| Compound | Space group | Method | Result |
|---|---|---|---|
| CoPd₅ZnS₂ | I-4m2, No. 119 | DFT-r2SCAN | mean atomic volume 15.3 Å³ per atom |
| Zn3CoO4 | P3m1 | DFT-HSE06 | magnetic moment per atom 0.00 μB per atom |